Computed values

Calculations on the band of the antisymmetric N-C stretch of CH3 bonded to N (mixed with the rock of CH3 bonded to N; skeletal bend at HfH bonded to five C, N and O; one mode per cell) at the reacting site after the step O-Hf(C5H5)(NMe2)2* → O-HfH(C5H5)(NMe2)* + MeN=CH2 (earlier: HfCp(NMe2)3 binds at O-H and loses NMe2 as HNMe2) on hydroxylated α-cristobalite SiO2(101) (single silanols, 4.9 OH/nm²) (slab model with a cell area of 1.6 nm²) with GGA-PBEsol (remark: not checked against measurements; the product may have lower forms) yield an infrared intensity per cell for polarization perpendicular to the surface of 16 km/mol.